Simulation summary

r2SCAN+rVV10 run on MFM capacitor at V = 0 (film: Pca21 ZrO2 (001), both electrodes: Pt (111)), 8 cation planes thick, fcc Pt strained to fit the film, abrupt single-domain model, polarization counted from cubic fluorite, planes counted from the interface that the polarization points away from (remark: not checked against measurements; the electrode is strained by up to 5.3%; an electrode reconstructed) finished: mean cation Bader charge in cation plane 1 = 2.63 e, mean cation Bader charge in cation plane 2 = 2.68 e, mean cation Bader charge in cation plane 3 = 2.68 e, mean cation Bader charge in cation plane 4 = 2.68 e, mean cation Bader charge in cation plane 5 = 2.68 e, mean cation Bader charge in cation plane 6 = 2.68 e
optB86b-vdW run on AbA BcB CbC AcA polytype of 4-layer WS2, sites labeled bottom to top, uppercase for anions and lowercase for cations (remark: not checked against measurements) finished: valence band maximum relative to the vacuum above = -5.309 eV, conduction band minimum relative to the vacuum above = -4.160 eV
r2SCAN-D4//ωB97X-D3(BJ) run on the gas-phase dissociative electron attachment e⁻ + SiHFCl2 → SiHCl2⁻ + F (remark: not checked against measurements) finished: thermochemical threshold energy at 0 K = 4.34 eV
HSE06+D3(BJ) run on an O vacancy near the interface of amorphous HfO2 on monolayer WSe2, 1.5 Å into the amorphous HfO2 from interface 2, at a site bonded to 3 Hf (remark: one site in one model; one charge is only metastable; a nearby site is lower; a lower state of another sort isn't counted; a lower structure may be missing; this method missed its lab check; includes rebonding) finished: vertical level above valence band of monolayer WSe2 (charge +1 to +2) = 0.51 eV, relaxation energy after the vertical transition (charge +1 to +2) = 1.30 eV, mass-weighted displacement ΔQ between the charge states (+2/+1) = 13.7 amu^½ Å
binary-encounter-Bethe (BEB) theory on Hartree-Fock orbitals with an ωB97M-V threshold run on gaseous ZrCl3(OAc), name: (acetato)trichlorozirconium (remark: not checked against measurements; Hartree-Fock's electronic state may differ from DFT's) finished: electron-impact ionization rate coefficient (Maxwellian electrons, kT = 2 eV) = 2e-16 m³/s, electron-impact ionization rate coefficient (Maxwellian electrons, kT = 3 eV) = 2.2e-15 m³/s, electron-impact ionization rate coefficient (Maxwellian electrons, kT = 5 eV) = 1.8e-14 m³/s, electron-impact ionization rate coefficient (Maxwellian electrons, kT = 10 eV) = 1.1e-13 m³/s
r2SCAN+rVV10 run on bare W(110), O atom (in CO; bonded to C, and to 2 W of the surface) of the adsorbed product of the step Mo(CO)6 → Mo(CO)5* + CO*, coverage 0.88 per nm² (remark: the product may have lower forms) finished: bond length O-C = 1.27 Å, shortest bond length O-W (to the surface) = 2.32 Å, longest bond length O-W (to the surface) = 2.35 Å, height above the adsorbate-free surface's top heavy atom = 2.0 Å
rev-vdW-DF2//r2SCAN+rVV10 run on non-crystalline Al2O3 with 7.2 surface OH groups per square nanometer, reaction [C2H5O]* + Mo(cht)(CO)3 → [C2H5O]Mo(cht)(CO)2* + CO (Mo(cht)(CO)3 = tricarbonyl(cycloheptatriene)molybdenum) at a full inhibitor layer of ethanol (bound by EtOH + OH* → C2H5O* + H2O; 5.4 per nm²), 1.11 nm² of surface per supercell (remark: not checked against measurements; one patch of a glass that a learned potential made; the slab has a lower form) finished: reaction energy (from the separated reactants to the adsorbed products) = 1.53 eV
PBEsol run on hydroxylated β-Ga2O3(010) slab carrying 5.8 bridging and 5.8 terminal OH groups per square nanometer, band of the Ga-O stretch of OH bonded to Ga (the highest in wavenumber of 3 such; 4 modes per cell), computational cell 1.4 nm² in area (remark: such values missed their lab check in r2SCAN+rVV10) finished: harmonic wavenumber (intensity-weighted mean) = 631 cm-1
harmonic transition-state theory on r2SCAN+rVV10//rev-vdW-DF2 run on surface step AlH(acac)* → AlH* + acac* on the Co(0001) surface, acac: acetylacetonate (remark: the same calculation in rev-vdW-DF2 missed its lab check on barriers) finished: log10 of the forward rate constant in s⁻¹ (200 °C) = -4.3, log10 of the forward rate constant in s⁻¹ (300 °C) = -1.6, log10 of the forward rate constant in s⁻¹ (400 °C) = 0.3, log10 of the backward rate constant in s⁻¹ (300 °C, per site at unit coverages) = 9.6
PBEsol on rescaled r2SCAN geometries run on IrAl [Pm-3m], suspended (110)-oriented film, 0.42 nm in thickness,, 2-layer slab (remark: not checked against measurements) finished: excess energy over the bulk crystal (0 K) = 0.962 eV/atom, excess energy per nominal surface area (0 K) = 2.44 J/m²
r²SCAN run on amorphous oxide with a metal composition of In:Ga:Zn = 1:3:2, O atom (bonded to 1 In, 1 Ga and 2 Zn; 3.25 Å from the defect) at interstitial H (charge +1; as a hydroxyl; nearest metals Ga at 2.4 Å, Zn at 2.5 Å, Zn at 2.8 Å, Zn at 2.9 Å and Zn at 2.9 Å) (remark: such values missed their lab check; a learned potential made the glass) finished: quadrupole coupling C_Q of ¹⁷O = -3.64 MHz, field-gradient asymmetry η = 0.58
r2SCAN+rVV10 run on a proton bound to O at the 180° domain wall on (010) in polar orthorhombic (Pca21) Hf0.5Zr0.5O2, with the tetragonal pattern reversed and the polar layers in register, which is locally Pbca, cations ordered in planes that alternate along c, charge +1, defect at (0.25, 0.25, 0.25) of the non-polar parent's cell, 4-fold O site, one defect per 53 Å² of wall, wall moving with oxygen crossing the cation plane (remark: not checked against measurements) finished: barrier for the same area of wall without the defect = 0.743 eV
a collision-limit estimate on CCSD(T)//PBE0-D3(BJ) run on gas-phase reaction Ta(NMe2)2 → Ta(NMe2) + NMe2 (remark: not checked against measurements; the program warned about an electronic state) finished: log10 of an upper bound on the high-pressure rate constant in s⁻¹ (200 °C) = -25.6, log10 of an upper bound on the high-pressure rate constant in s⁻¹ (300 °C) = -17.7, log10 of an upper bound on the high-pressure rate constant in s⁻¹ (400 °C) = -12.2
PBEsol at r2SCAN's lattice run on hexagonal La2O3, pair made of H at an interstitial site and a substitutional N impurity at the O site (H_i–N_O), charge 0, at a 6-fold site of O, C3v symmetry, local vibrational mode: the highest of 2, mainly a stretch of N-H finished: harmonic wavenumber = 3262 cm-1
scalar-relativistic r2SCAN run on an isolated pair of neutral K and Au atoms, lowest electronic state found, the interaction energy over the bare nuclei's repulsion (remark: not checked against measurements) finished: screening function (0.7 Å apart) = 0.0219, screening function (0.8 Å apart) = 0.0149, screening function (0.9 Å apart) = 0.0102, screening function (1 Å apart) = 0.00715, screening function (1.1 Å apart) = 0.00506, screening function (1.2 Å apart) = 0.00359
ωB97M-V//ωB97X-D3(BJ) run on Mo(CO)4(N2)⁻ + CO channel of dissociative attachment to Mo(CO)5(N2) in the gas phase (remark: not checked against measurements) finished: thermochemical threshold energy at 0 K = -0.04 eV
HSE06 on r2SCAN geometries run on amorphous oxide with a metal composition of In:Ga:Zn = 2:1:1, In atom (bonded to 5 O at 2.11 to 2.24 Å) (the higher in coupling of 2 such), no defects, quench #2 (remark: such values missed their lab check, which had only other elements; a learned potential made the glass) finished: quadrupole coupling C_Q of ¹¹⁵In = 242 MHz
ωB97M-V//ωB97X-D3(BJ) run on the gas-phase ion-pair formation e⁻ + AlMeF2 → AlF2⁻ + CH3⁺ + e⁻ (remark: not checked against measurements) finished: thermochemical threshold energy at 0 K = 11.38 eV
PBEsol run on P replacing Cu at the (112)[1-10] STGB in θ-CuAl2, area per solute atom of 0.83 nm² (remark: not checked against measurements; the fracture surfaces are metastable) finished: Rice-Wang change in the work of separation per solute atom (negative if embrittling) (solute left where the cleavage finds it) = -1.00 eV
LAK on r2SCAN geometries run on amorphous oxide with a metal composition of In:Ga:Zn = 5:1:3, O atom (bonded to 4 In at 2.14 to 2.20 Å), no defects, quench #3 (remark: such values missed their lab check; a learned potential made the glass) finished: quadrupole coupling C_Q of ¹⁷O = 0.99 MHz
HSE06 ΔSCF on r2SCAN geometries run on amorphous In-Ga-Zn oxide (In:Ga:Zn = 3:1:2), O atom (neighbours Ga at 1.84 Å (which has 4 O), Zn at 1.95 Å (4 O), Ga at 1.96 Å (5 O); 2.96 Å from the defect) at an O vacancy (charge 0; the missing O was bonded to 1 In, 1 Ga and 2 Zn; nearest metals In at 1.4 Å, Zn at 1.8 Å, Zn at 2.6 Å, Ga at 3.0 Å and Ga at 3.6 Å) (remark: not checked against measurements; a learned potential made the glass) finished: core-level O 1s binding-energy shift (relative to its element's mean in the defect-free film) = 0.25 eV
RPBE ΔSCF on r2SCAN+rVV10 geometries run on Ru(0001) surface with a 1/4 ML p(2×2) oxygen adlayer in hcp hollow sites, C atom (in C6H18N3Si; bonded to 3 H and N; one of 6 alike) of reacted SiH(NMe2)3 (split into C6H18N3Si (on O) and H (on Ru)), coverage = 0.99/nm2 (remark: its lab check passed, but had no case like this; other products may be lower; the hole is probably overscreened in this small cell) finished: core-level C 1s binding energy (from the Fermi level, calibrated to one measured line) = 286.22 eV
r2SCAN+rVV10 run on a-SiO2 with OH:Si = 1:6 (Si36O75H6 cell), reaction Si-OH + NH3 → Si-NH2 + H2O of one molecule with one Si-OH bond, at one 1.62 Å bond picked for a low product, with the attacked Si bonded to 4 O, and the leaving O to 1 H and 1 Si at an angle of 114° to the bond, in the product (remark: the glass is a bond-switching model) finished: distance from the attacked Si to the molecule's N = 1.72 Å
rev-vdW-DF2//r2SCAN+rVV10 run on amorphous HfF4 model, reaction Hf(C2H5)2* + 2 F* → Hf vacancy + HfF2(C2H5)2(g) at a top Hf atom (originally bonded to 6 F), periodic surface cell, 1.39 nm² in area (remark: not checked against measurements; one site of one small amorphous model) finished: desorption energy of the etch product = 2.33 eV
r2SCAN ΔSCF on r2SCAN+rVV10 geometries run on bare RuAl(110), surface Ru atom (bonded to 6 Al and 4 Ru, and to N of the adsorbate; 0.2 Å above the adsorbate-free surface's top heavy atom) beside intact adsorbed N2O, coverage 1.00 per nm² (remark: its lab check passed, but had no case like this; its calibration, in a metal, may not carry over; at best metastable, as a reacted form is lower) finished: core-level Ru 3d5/2 binding energy (from the Fermi level, calibrated to one measured line) = 279.44 eV
RPBE//rev-vdW-DF2 run on the reaction Ir(acac)(CO)2* + O* → Ir(CH3C(O)CC(CH3)O)(CO)2* + OH* on Ir(111), acac: acetylacetonate finished: activation barrier from the separately adsorbed reactants = 2.12 eV
LAK on r2SCAN geometries run on amorphous oxide with a metal composition of In:Ga:Zn = 4:1:1, O atom (bonded to 2 In, 1 Ga and 1 Zn; 3.90 Å from the defect) at interstitial H (charge -1; as H on metal; nearest metals In at 1.8 Å, In at 2.5 Å, In at 2.9 Å, Zn at 3.3 Å and Zn at 3.5 Å) (remark: such values missed their lab check; a learned potential made the glass; usually not the lowest form at this charge; includes a lasting rearrangement of the glass) finished: quadrupole coupling C_Q of ¹⁷O = -1.91 MHz
transition-state theory on rev-vdW-DF2//r2SCAN+rVV10 run on non-crystalline SiO2 with 4.1 surface OH groups per square nanometer, reaction O-H* + RuO4 → O-RuO3(OH)*, supercell area 1.45 nm², p_gas = 10 Pa (remark: this method missed its lab check on sticking probabilities; one patch of a glass that a learned potential made; the product can fall back, so it assumes a further step that takes 1 s; the slab has a lower form) finished: log10 of the net rate per site in s⁻¹, ignoring competing reactions (150 °C) = -20.4, log10 of the net rate per site in s⁻¹, ignoring competing reactions (250 °C) = -18.8, log10 of the net rate per site in s⁻¹, ignoring competing reactions (350 °C) = -17.7, log10 of the net rate per site in s⁻¹, ignoring competing reactions (450 °C) = -16.9
r²SCAN run on gallium zinc oxide (amorphous, 1 Ga per 5 Zn), Zn atom (neighbours O at 1.87, 1.94 and 2.02 Å; nearest metal Zn at 2.65 Å; 2.05 Å from the defect) at an O vacancy (charge +1; the missing O was bonded to 1 Ga and 3 Zn; nearest metals Zn at 1.4 Å, Zn at 2.1 Å, Zn at 2.2 Å, Ga at 2.3 Å and Zn at 3.4 Å) (remark: a learned potential made the glass; this form is never the stable one in HSE06) finished: net s spin on the atom (in its PAW sphere) = 0.039 electrons, net p spin on the atom (in its PAW sphere) = 0.053 electrons, net d spin on the atom (in its PAW sphere) = 0.012 electrons
r²SCAN run on Al-terminated P-3m1 Pt2Al3(0001) with a flat, clean surface, cut with its top layer 0.97 Å above the next (Pt) layer, primitive surface cell finished: relaxation of the top interlayer spacing (negative if it contracts) = -14.3 %
PBEsol on r2SCAN+rVV10 geometries run on vacuum-separated Hf0.5Zr0.5O2 (101) slab containing 8 cation planes and constructed from the non-centrosymmetric orthorhombic structure (space group Pca2_1), polar axis: c, cation order: alternating Hf/Zr planes, cell: 1×2 (74 Å²), positive face: 1 F⁻ added per cell, negative face: 1 O replaced with F per cell (remark: not checked against measurements; includes the effect of the field from its faces' net charge) finished: excess energy per surface area (mean of both faces, relative to the crystal and free HF and H2O at 0 K) = 1.345 J/m², energy relative to the bulk monoclinic (P21/c) phase and free HF and H2O at 0 K = 441.3 meV per cation, energy change from the bare film (per pair of charges put on the faces, taking up HF and giving off H2O, negative if favorable) = -4.476 eV
r2SCAN+rVV10 run on Si(111), with one H on each top Si atom, etch step (*Si)GeH2Cl + HF(g) + H2O(g) → *SiH + GeH2ClF(g) + H2O(g) (HF breaking the last Ge-Si back bond, with H2O as the proton's relay), 1.15 nm² cell finished: Ge-F distance at the transition state (a bond that the reaction forms) = 1.82 Å, O-H distance at the transition state (a bond that the reaction forms) = 1.05 Å, Si-H distance at the transition state (a bond that the reaction forms) = 2.82 Å, F-H distance at the transition state (a bond that the reaction breaks) = 1.38 Å, O-H distance at the transition state (a bond that the reaction breaks) = 0.99 Å, Ge-Si distance at the transition state (a bond that the reaction breaks) = 3.31 Å